{"formula": "amorphous indium-gallium oxide (1:1 In:Ga)", "case": "In atom (bonded to 6 O; 2.24 Å from the defect) at an O vacancy (charge +2; the missing O was bonded to 4 In; nearest metals In at 2.1 Å, In at 2.2 Å, In at 2.2 Å, In at 2.2 Å and Ga at 3.4 Å)", "xc": "r2SCAN", "remark": "such values missed their lab check, which had only other elements; a learned potential made the glass", "¹¹⁵In NMR quadrupolar coupling parameter C_Q [MHz]": -156, "asymmetry parameter of the nuclear quadrupole interaction": 0.59}
{"formula": "amorphous In-Zn oxide (In:Zn = 5:1)", "case": "In atom (bonded to 6 O; 3.90 Å from the defect) at interstitial H (charge -1; as H on metal; nearest metals In at 1.8 Å, In at 1.9 Å, Zn at 2.2 Å, Zn at 3.5 Å and In at 3.5 Å)", "xc": "r2SCAN", "remark": "such values missed their lab check, which had only other elements; a learned potential made the glass; usually not the lowest form at this charge", "¹¹⁵In NMR quadrupolar coupling parameter C_Q [MHz]": 304, "asymmetry parameter of the nuclear quadrupole interaction": 0.82}